Calculated properties

formula, symmetry, system, lab value, theory, remark, result
hexagonal KZnP, "P6₃/mmc, No. 194", "indium incorporated on the zinc sublattice, under -1% of biaxial strain in the (0001) plane, 1 in 8", -, r²SCAN, "doubtful: the moment doesn't fit the electron count, so bands are partly filled on this k-mesh", net spin moment of the cell 0.891 μB; largest spin moment on one atom 0.099 μB
2H-tin(IV) sulfide, "P3̄m1, No. 164", "two-dimensional structure, 1 layer", SnS2 (P-3m1): band gap = 2.27 eV (monolayer), HSE06@PBE, -, calculated band gap 2.37 eV
trigonal Sc₃C₂F, "P3̄m1, No. 164", "neutral carbon monovacancy, 24-atom cell", -, GGA-PBEsol, doubtful, net spin moment of the cell 0.308 μB; largest spin moment on one atom 0.029 μB
orthorhombic TiIrSi₂, "Pmc2₁, No. 26", "neutral titanium monovacancy, 32-atom cell", -, GGA-PBEsol, -, density of states within about 0.4 eV of the Fermi level 0.541 states/eV per atom
tetragonal RuNiCu, "I4mm, No. 107", "(110) slab, 7.3 Å film", -, r²SCAN, doubtful, work function 4.76 eV
Al3InN4, Pmmm, -, -, revPBE, -, volume 9.8 Å³/atom
orthorhombic tridymite (silicon dioxide), "C222₁, No. 20", "(110) slab, 4.4 Å film", "SiO2 (phase not stated): mean surface energy = 0.2577 J/m² (powder, filler surface in air, sum of dispersion and polar components, gravimetric wetting measurement)", GGA-PBE, -, surface energy 0.53 J/m2
monoclinic WHfS₂Se₂, "Pm, No. 6", -, -, r2SCAN+D3(BJ), -, volume 20.9 Å³/atom
cubic LiPd₂Sn, "Fm3̄m, No. 225", -, -, r²SCAN, -, density of states within about 0.2 eV of the Fermi level 0.387 states/eV per atom; mean Fermi velocity 9.049 10⁵ m/s
BaPbSn2O6, I-42m, -, -, GGA-PBE, -, lattice constant a 5.842 Å; lattice constant c 8.415 Å; density 7.840 g/cm³; mean distance to the nearest neighbour 2.222 Å; shortest distance between two atoms 2.095 Å
orthorhombic SnGeSi₂O₈, "Imm2, No. 44", "neutral oxygen monovacancy (site 3 of 4), 36-atom cell, from the pure elements", -, PBE+D3, doubtful: it includes the strain energy of another functional's geometry, defect formation energy 4.80 eV
GST-124 (GeSb₂Te₄), -, two-dimensional structure, -, HSE03, doubtful, electron affinity 4.67 eV
orthorhombic titanium monosilicide (TiSi), "Cmmm, No. 65", "(010) slab, 6.1 Å film", -, LDA, -, work function 3.88 eV
tetragonal NiAl₄, "I4/m, No. 87", "(001) slab, 9.7 Å film", -, revPBE, -, work function 4.12 eV
tetragonal gallium bismide (GaBi), "P4/nmm, No. 129", "(100) slab, 4.7 Å film", -, GGA-PBEsol, -, density of states within about 0.2 eV of the Fermi level 0.294 states/eV per atom
hexagonal CaCuP, "P6₃/mmc, No. 194", "(112̄0) slab, 4.0 Å film", -, SevenNet-l3i5 (machine-learned potential), -, surface energy 0.96 J/m2